Task: estimate the r2SCAN+rVV10 result for Rb2AgAsS4 (P-1).
Answer: elastic constant (C44) 7.6 GPa, elastic constant (C55) 7.9 GPa, elastic constant (C66) 11.4 GPa, elastic constant (C14) 0.1 GPa, elastic constant (C15) -3.3 GPa and elastic constant (C16) 4.2 GPa